First-principles data

Formula; Space group; Theory; Remark; Result
LaYBC₂; I4mm, tetragonal; r2SCAN meta-GGA; -; E_form -0.46 eV per atom
La₃Ir₂CuIn₃; P6̄2m, hexagonal; r2SCAN meta-GGA; -; "spectral reflectance R(λ) at 450 nm 53 %; spectral reflectance R(λ) at 550 nm 52 %; spectral reflectance R(λ) at 633 nm 59 %; spectral reflectance R(λ) at 650 nm 60 %"
La₃Ni₇Al₂; R3̄m, rhombohedral; r2SCAN meta-GGA; -; "ħω_p 2.79 eV; rms band velocity at the Fermi level 2.95 ×10⁵ m/s; interconnect figure of merit ρλ 20.1 ×10⁻¹⁶ Ω m²; lowest plasma frequency ωp 2.42 eV; highest plasma frequency ωp in any direction 3.42 eV; electrical resistivity times electron mean free path (ρ·λ) for transport along the best axis 13.1 ×10⁻¹⁶ Ω m²"
K₃Co₂F₇; C2, monoclinic; r2SCAN+U; -; energy offset ΔE to the next same-spin valence band 0.00 eV
PbCmV₂O₈; I4̄m2, tetragonal; r2SCAN meta-GGA; -; "net magnetic moment 6.11 μB per formula unit; saturation magnetization 0.42 T; spin polarization at EF -26 %"
Tl₂AlPu₃O₁₂; C2/m, monoclinic; r2SCAN meta-GGA; -; effective mass of electrons 5.40 mₑ
Rb₃CaPb₂Cl₉; P3̄m1, trigonal; r2SCAN+rVV10; -; "energy above the convex hull 74 meV atom⁻¹; cohesive energy 3.53 eV per atom; ρ 3.38 g/cm3; formation energy per atom including spin-orbit coupling -1.979 eV per atom"
KAcTiO4; P4/nmm; r2SCAN meta-GGA; -; effective mass of electrons 0.92 mₑ
Ba₃Cu₂Zn₂P₄; P3̄m1, trigonal; r2SCAN meta-GGA; -; volume 22.8 Å³/atom
TiNi₅Al₂; I4/mmm, tetragonal; r2SCAN meta-GGA; -; "absorption cross section per particle volume (C_abs/V) for a small sphere immersed in water, 400 to 700 nm 12 μm²/μm³; absorption cross section per particle volume (C_abs/V) for a small sphere immersed in water, 700 to 1350 nm 3.5 μm²/μm³"
TiV₂Re₃; P4/mmm, tetragonal; r2SCAN meta-GGA; -; E_form -0.46 eV per atom
La₃Al; Pm3̄m, cubic; r2SCAN meta-GGA; -; "number of electrons in occupied 5d states per La atom 2.3; occupied La 5d band center relative to the Fermi level -1.10 eV; number of electrons in occupied 4f states per La atom 0.1; occupied La 4f band center relative to the Fermi level -0.78 eV; number of electrons in occupied 3p states per Al atom 2.1; occupied Al 3p band center relative to the Fermi level -1.20 eV"
Sr₂MgAg₂; C2/m, monoclinic; r2SCAN meta-GGA; -; "perceptual lightness L* 88; redness (a*) 2; b* (CIELAB color) 3; colour coordinate C* (CIELAB) 3"
NdMn12; I-4m2; r2SCAN meta-GGA; -; "number of electrons in occupied 5d states per Nd atom 2.6; occupied Nd 5d band center relative to the Fermi level -2.17 eV; number of electrons in occupied 3d states per Mn atom 5.6; occupied Mn 3d band center relative to the Fermi level -3.37 eV"
ScAuIn2; P4/mmm; r2SCAN meta-GGA; -; E_form -0.51 eV per atom
SO₃; P2₁/c, monoclinic; r2SCAN+rVV10; -; "elastic stiffness constant C11 27.0 GPa; elastic stiffness constant C12 10.6 GPa; elastic stiffness constant C13 9.3 GPa; elastic stiffness constant C22 72.7 GPa; elastic stiffness constant C23 2.1 GPa; elastic stiffness constant C33 24.1 GPa"
TiTaZn₄; Pmmm, orthorhombic; r2SCAN meta-GGA; -; "electric field gradient (EFG) Vzz at titanium nuclei -7.88 ×10²¹ V/m²; electric field gradient asymmetry η at the titanium nucleus 0.13; abs(CQ) for Ti 47.1 MHz; frequency of the uppermost Ti NQR line 10.1 MHz; electric field gradient (EFG) Vzz at tantalum nuclei -49.4 ×10²¹ V/m²; electric field gradient asymmetry η at the tantalum nucleus 0.08"
CsCo(SO₄)₂; P1̄, triclinic; r2SCAN+U; -; "electron density-of-states effective mass 21 mₑ; effective density of states at the conduction band edge at room temperature 2.5e+21 cm^-3; energy separation to the next conduction band of the same spin 0.16 eV; mh* 9.6 mₑ; density of states effective mass of holes 13 mₑ; Nv at room temperature 1.2e+21 cm^-3"
KLiU₂S₅; I4/mcm, tetragonal; r2SCAN meta-GGA; -; "electron density-of-states effective mass 5.5 mₑ; effective density of states at the conduction band edge at room temperature 3.2e+20 cm^-3; energy separation to the next conduction band of the same spin 0.02 eV; mh* 7.0 mₑ; density of states effective mass of holes 4.4 mₑ; Nv at room temperature 2.3e+20 cm^-3"
Li₂InGaO₄; P2/m, monoclinic; HSE06 hybrid DFT; -; computed bandgap 4.55 eV
Rb₂KLuI₆; Fm3̄m, cubic; r2SCAN+SOC; -; "spin-splitting energy ΔE (VB) 0.00 meV; spin-splitting parameter α of the valence band 0.00 eV Å; spin-splitting energy ΔE (CB) 0.00 meV; spin-splitting coefficient αCB 0.00 eV Å"
Rb₂CaNpO₆; Fm3̄m, cubic; r2SCAN meta-GGA; -; "Ca 3d contribution to N(EF) in states per eV per Ca atom 0.11; Np 6d contribution to N(EF) in states per eV per Np atom 0.002; Np 5f contribution to N(EF) in states per eV per Np atom 0.60; O 2p contribution to N(EF) in states per eV per O atom 1.27"
LaCu2; P6/mmm; r2SCAN meta-GGA; metallic, and in good metals electrons carry most of the heat; "B/G 4.22; longitudinal wave velocity 3.65 km/s; shear wave velocity 1.55 km/s; average acoustic velocity 1.75 km/s; Debye temp. 190 K; theoretical minimum κL 0.50 W/(m·K)"
ordered Au₃In₀.₅Ga₀.₅; P4/mmm, tetragonal; r2SCAN meta-GGA; -; "number of electrons in occupied 5d states per Au atom 9.7; occupied Au 5d band center relative to the Fermi level -4.75 eV; number of electrons in occupied 5s states per In atom 1.3; occupied In 5s band center relative to the Fermi level -6.34 eV; number of electrons in occupied 5p states per In atom 2.4; occupied In 5p band center relative to the Fermi level -4.32 eV"